Calculated properties

r²SCAN with semicore states gives a Ga atom (bonded to 4 O at 1.78 to 1.84 Å) in amorphous In-Ga oxide (In:Ga = 1:2) (defect-free, quenched sample 3) (remark: such values missed their lab check; a learned potential made the glass) a quadrupole coupling C_Q of ⁷¹Ga of -20.4 MHz. r²SCAN+rVV10 on r²SCAN geometries gives cleavage on the (211) plane of cubic BeCu (Pm-3m, no. 221) (separated between two adjacent mixed Cu–Be layers, originally 1.09 Å apart) (remark: not checked against measurements) a relaxed work of separation (both faces together, in the 1×1 cell) of 4.82 J/m², a rigid work of separation (both faces together, unrelaxed) of 5.22 J/m² and a peak traction (in rigid separation, estimated at r2SCAN's peak opening) of 30.0 GPa. harmonic transition-state theory on RPBE//rev-vdW-DF2 gives the reaction SiF4* → SiF3* + F* on Ru/Si-terminated CsCl-type RuSi(110) precovered with 3.1 Cl per nm² (0.97 nm² cell) (remark: DFT didn't follow the whole path; the reactant is unbound in this method, so this means little) a log10 of the forward rate constant in s⁻¹ (200 °C) of -0.7, a log10 of the forward rate constant in s⁻¹ (300 °C) of 1.5 and a log10 of the forward rate constant in s⁻¹ (400 °C) of 3.0. r²SCAN+rVV10 predicts that the band of the O-H stretch of weakly hydrogen-bonded OH bonded to two Zn (the lower in wavenumber of 2 such; one mode per cell) at the reacting site before the step O-MoO2Cl* + H2O → O-MoO2(OH)* + HCl (earlier: MoO2Cl2 binds at O-H and loses Cl as HCl) on amorphous InGaZnO4 slab bearing 6.9 OH per square nanometer of surface (supercell cross-section 1.2 nm²) (remark: one small patch, and a learned potential made the glass) has a mean length of the stretching bonds of 0.969 Å, a Cartesian force constant between the bond's two atoms (along the bond) of 46.7 eV/Å² and a hydrogen-bond length from H to O of 2.25 Å. HISS predicts that defect complex of La_Al and H near the interface of amorphous Al2O3 on amorphous InGaZnO4 (1.1 angstroms inside the Al2O3 (amorphous) from interface 1) (remark: one site in one model; shallow levels aren't counted; includes a wider rearrangement of the stack) has a stable charge across the gap of amorphous InGaZnO4 of 1 e. HSE06 + one-dimensional multiphonon theory gives a V_O-H_i pair in m-hafnia (O site type: 4 × Hf at mean 2.20 Å, spin polarization 0 μB at q = -1 and 1 μB at q = -2) (remark: such values missed their lab check badly, and real capture can be far faster) a direct multiphonon capture cross-section at 300 K (electron capture at charge -1) of 4.3e-17 cm², a direct multiphonon capture cross-section at 150 K (electron capture at charge -1) of 5.9e-18 cm², a direct multiphonon capture cross-section at 450 K (electron capture at charge -1) of 1.1e-16 cm², a direct multiphonon capture coefficient at 300 K (electron capture at charge -1) of 4e-10 cm³/s and an activation energy of the capture cross-section near 300 K (electron capture at charge -1) of 0.07 eV. ωB97M-V//r²SCAN+rVV10 gives the reaction Hf* + 4 F* + 2 SiI4(g) → Hf vacancy + HfF2I2(g) + 2 SiFI3(g) at a top Hf atom (originally bonded to 6 F) on HfOF2 in amorphous form (1.39 nm^2 surface supercell) (remark: r2SCAN+rVV10 missed its lab check on which materials etch; one site of one small amorphous model) an overall reaction energy per atom removed of 2.57 eV. r²SCAN+rVV10 predicts that the reaction InMe3 → InMe2* + Me* (dissociative adsorption) on Mo(110), with half a layer of O in threefold hollows (2×1) (1.12 nm² cell) has a zero-point correction to the adsorption energy before reaction of 0.01 eV and a zero-point correction to the reaction energy (from the separated reactants to the product) of 0.07 eV. r²SCAN + a Boltzmann size-effect model predicts that LiIr3 (Imm2) ((001) top surface, current in that plane and perpendicular to [100], single crystal with fully diffuse surfaces) (remark: not checked against measurements; its bulk resistivity comes from a calculation that missed its lab check) has a thin-film resistivity at 295 K (5 nm thick) of 32.3 μΩ cm, a thin-film resistivity at 295 K (10 nm thick) of 27.6 μΩ cm and a thin-film resistivity at 295 K (20 nm thick) of 25.1 μΩ cm. optB88-vdW//rev-vdW-DF2 predicts that CH3 adsorbed on Al/Sc-terminated Al3Sc(111) precovered with 3.0 (Cp) per nm² (2.03 nm² cell) (remark: the same calculation in rev-vdW-DF2 missed its lab check on clean surfaces; the surface itself rearranges; may include a further rebuilding of the surface) has an adsorption energy (negative if bound) of -2.02 eV. RPBE gives cubic equiatomic iron-cobalt (CoFe) (Pm-3m, no. 221) (under uniaxial tension along [111], all other stress components relaxed) (remark: the same calculation in PBEsol missed its lab check; in PBEsol an instability sets in before the peak) an ideal tensile strength (first peak of the true stress) of 25.4 GPa. r²SCAN+rVV10 gives the ligand transfer F* + Zn(CH3)2 → CH3* + ZnF(CH3), which hands CH3 to a top Ga atom (originally bonded to 3 F and 2 O) on fluorinated β-Ga2O3(010), with 11.6 F per nm² (1.37 nm² cell) (remark: not checked against measurements; the product has a lower form; the surface is metastable, as it has a lower form) a reaction energy (from the separated reactants to the separated products) of 0.56 eV and a desorption energy of the gaseous product of 2.41 eV. r²SCAN on r²SCAN+rVV10 geometries gives a surface Zr atom (bonded to 6 O, and to O of the adsorbate; 0.9 Å below the adsorbate-free surface's top heavy atom; one of 2 alike) beside intact adsorbed CoCp(CO)2 on bare monoclinic ZrO2(-111) (coverage 0.75 per nm²) a Bader charge of Zr (ground state) of 2.65 e. r²SCAN with semicore states predicts that an O atom (bonded to 3 Ga at 1.87 to 1.92 Å) in amorphous Ga-Zn oxide (Ga:Zn = 5:1) (defect-free, quenched sample 8) (remark: such values missed their lab check; a learned potential made the glass) has a quadrupole coupling C_Q of ¹⁷O of 6.10 MHz. LAK on r²SCAN geometries gives an O atom (bonded to 3 In and 1 Ga at 2.01 to 2.37 Å) in amorphous In-Ga oxide (In:Ga = 2:1) (defect-free, quenched sample 4) (remark: such values missed their lab check; a learned potential made the glass) a quadrupole coupling C_Q of ¹⁷O of 1.89 MHz. DD-PBE0 on HSE06 geometries gives Cu_Ge in diamond-cubic germanium (Fd-3m, no. 227) (at the measured lattice, charge -2, spin 1/2, about Cs symmetry, nucleus: Cu with 4 Ge at 2.30 to 2.35 Å, part of the defect, 2.35 Å from the atom with the most spin) (remark: transition-metal guests' couplings missed their lab check; probably depends on the cell's size; sensitive to the k-mesh; much of the isotropic part may be the PAW potential's error; rough, as it's sensitive to the k-mesh; the orbital term is left out, and may be large) an isotropic ⁶³Cu hyperfine coupling a of -19.3 MHz. harmonic transition-state theory on r²SCAN+rVV10//rev-vdW-DF2 predicts that dissociation of adsorbed CH3CNCH2 into adsorbed CH3C and CH2N on the (101) surface of θ-CuAl2, Al/Cu-terminated (remark: the same calculation in rev-vdW-DF2 missed its lab check on barriers) has a log10 of the forward rate constant in s⁻¹ (200 °C) of -1.8, a log10 of the forward rate constant in s⁻¹ (300 °C) of 0.8 and a log10 of the forward rate constant in s⁻¹ (400 °C) of 2.7. RPBE gives Re at the fcc Cu Σ5 (210)[001] symmetric tilt GB (solute coverage of one atom per 0.86 nm²) (remark: only its sign in r2SCAN was checked against measurements) a Rice-Wang change in the work of separation per solute atom (negative if embrittling) (solute left where the cleavage finds it) of 1.46 eV. r²SCAN+rVV10 gives Mg-Ta co-doped m-Hf0.5Zr0.5O2 (P21/c), 6.25 cat% Mg and 12.5 cat% Ta (fully relaxed, single Hf13Zr13Ta4Mg2O64 SQS) a monoclinic angle of 99.2 degrees and a volume per cation site of 34.11 Å³. r²SCAN on r²SCAN+rVV10 geometries predicts that one Kr atom in amorphous Y2Si2O7 network (at one cell's bottleneck, in a ring of 2 Y, 3 Si and 5 O atoms, centred 1.69 Å from the nearest atom of the undisturbed glass, closest contact Kr to O 2.53 Å) (remark: not checked against measurements; a learned potential made the glass; bonds of the glass change) has a barrier to permeation (highest point of the easiest path through the glass, relative to the free gas) of 4.15 eV and a barrier to diffusion (highest point of the easiest path through the glass, relative to the lowest site) of 3.05 eV. ωB97M-V/SMD//B3LYP-D4 gives the first intermediate in the aqueous cleavage of the Si-O bond of Si(OSiH3)(OH)2-OH (a cluster model of SiO2) by water (3 further explicit waters, in pure water, associative path; at this point: adduct) a Si-O Wiberg bond order (bond to the leaving group) of 0.69, an intrinsic atomic orbital charge on the central Si of 1.88 e and an intrinsic atomic orbital charge on the leaving O of -0.88 e. RPBE on r²SCAN geometries gives manganese diffusion by exchange with a vacancy in cubic niobium monocarbide (NbC) (Fm-3m, no. 225) (substituting for Nb, as a complex with a vacant Nb site) a magnetic moment of Mn (in the lowest state) of 2.60 μB. TASK on r²SCAN+rVV10 geometries predicts that 2H-MoTe2 (P63/mmc) with Br on 2.08% of the Te sites (5.4×10²⁰ cm⁻³) (bulk layered crystal, periodic array of neutral dopants, at the undoped r2SCAN+rVV10 lattice, site symmetry m, no spin-orbit coupling) (remark: not checked against measurements; another form is close in energy, and other methods may prefer it) has a calculated mean energy of the majority-spin impurity band in the gap (above the valence band edge) of 0.68 eV, a calculated bottom of the majority-spin impurity band in the gap (above the valence band edge) of 0.56 eV, a calculated top of the majority-spin impurity band in the gap (above the valence band edge) of 0.74 eV, a filling of the majority-spin impurity band in the gap of 100 %, a share on Br of the majority-spin impurity band in the gap of 3 % and a share on Br's neighbors of the majority-spin impurity band in the gap of 58 %. LAK on r²SCAN geometries gives an O atom (bonded to 2 Ga and 1 Zn; 2.78 Å from the defect) at an O vacancy holding two H (charge 0; as two H on metals; the missing O was bonded to 1 Ga and 2 Zn; nearest metals Ga at 1.9 Å, Zn at 1.9 Å, Zn at 2.1 Å, Zn at 3.1 Å and Ga at 3.3 Å) in amorphous In-Ga-Zn oxide (In:Ga:Zn = 1:1:2) (remark: such values missed their lab check; a learned potential made the glass) a quadrupole coupling C_Q of ¹⁷O of 5.11 MHz. rev-vdW-DF2//r²SCAN+rVV10 predicts that the ligand transfer F* + AlCl(CH3)2 → CH3* + AlFCl(CH3), which hands CH3 to a top Sc atom (originally bonded to 5 F; already with 1 CH3 in place of as many F) on 5-coordinated surface site of ScF3 (100) (1.62 nm^2 surface supercell) (remark: r2SCAN+rVV10 missed its lab check on barriers; a higher saddle may lie on the way; a lower path may exist; other bonds change too) has an activation barrier (from the adsorbed state) of 1.95 eV, a transition-state energy (relative to the separated reactants) of 0.00 eV and a reverse barrier (from the adsorbed products) of 0.25 eV. RPBE on rescaled rev-vdW-DF2 geometries predicts that Cl penetration into RhAl(110) (Al/Rh termination) (θ = 1.3 Cl atoms nm⁻², penetration from the preferred surface site to the preferred site 2.15–4.3 Å deep) (remark: not checked against measurements; the saddle leads to a state with a displaced host atom) has an overall barrier (without zero-point energy) of 8.18 eV. PBEsol on HSE06 geometries predicts that N on O's site next to N on O's site in cubic Y2O3 (Ia-3) (charge +1, spin 1/2, about C2 symmetry, nucleus: O with 4 Y at 2.23 to 2.34 Å, 4.63 Å from the atom with the most spin, mean of 4 alike) has an isotropic ¹⁷O hyperfine coupling a of -2.78 MHz, an axial ¹⁷O hyperfine coupling b (A∥ = a + 2b) of -0.98 MHz, a quadrupole coupling eQVzz/h of ¹⁷O of -0.82 MHz and a net spin on the atom (in its Voronoi cell) of 0.006 electrons. r²SCAN+rVV10 predicts that ZrCp(NMe2)3 adsorbed on bare Ti(0001) (coverage 0.84 per nm², intact) (remark: this method missed its lab check; partly dissociated, with a bond stretched by over 18%; may include a change of the slab's magnetic state; the slab's magnetism is unchecked; the slab's magnetism is probably much exaggerated; at best metastable, as a reacted form is lower in r2SCAN+rVV10) has an adsorption energy (negative if bound) of -4.23 eV. ωB97X-D3(BJ) gives the product complex of the gas-phase silylation ScCp2Cl + SiH4 → Sc(SiH3)CpCl + CpH (singlet) an entropy at 298 K and 1 bar relative to the separated reactants of -136.0 J/(mol K) and a total Hirshfeld charge on the first reactant's atoms of 0.21 e. DFT-LDA gives tetragonal Hf0.5Zr0.5O2:Se (P42/nmc), 6.25% anion-site substitution (fully relaxed, single Hf16Zr16O60Se4 SQS) (remark: not checked against measurements; the tetragonal cell is distorted, and is tetragonal only on average) a shortest edge of the pseudocubic cell of 5.100 Å, a middle edge of the pseudocubic cell of 5.140 Å and a longest edge of the pseudocubic cell of 5.280 Å. r2SCAN meta-GGA predicts that a Zn atom (bonded to 4 O; 2.43 Å from the defect) at interstitial H (charge -1; as a hydroxyl; nearest metals Zn at 2.4 Å, Zn at 2.4 Å, In at 2.6 Å, In at 2.7 Å and Ga at 3.1 Å) in non-crystalline In–Ga–Zn oxide with [In]:[Ga]:[Zn] = 5:1:6 (remark: not checked against measurements; a learned potential made the glass; it may ionize in a larger cell; metals trap two of the electrons, and in HSE06 such forms are almost never as stable as charge +1; without the cell's charged background, about 0.2 eV higher per unit of positive charge; with the core hole its sign may differ) has an initial-state Zn 1s binding-energy shift (relative to its element's mean in the defect-free film) of -0.22 eV and an initial-state Zn 1s binding-energy shift (relative to the same atom without the defect) of -0.34 eV. r²SCAN+rVV10 predicts that Eu-doped polar orthorhombic HfO2 (Pca2₁) with Eu on 18.8% of cation sites and charge-compensating vacancies on 4.69% of O sites (at zero stress, single quasirandom Hf26Eu6O61 supercell without domain walls, tensor axes: 1 long axis, 3 along P (P = 0 in fluorite)) (remark: not checked against measurements; the polar phase is strongly distorted; a more distorted form of the stress-free polar phase is lower) has a piezoelectric constant e31 of 0.27 C/m², a piezoelectric constant e32 of -0.50 C/m², a piezoelectric constant e15 of 0.25 C/m² and a piezoelectric constant e24 of 0.62 C/m².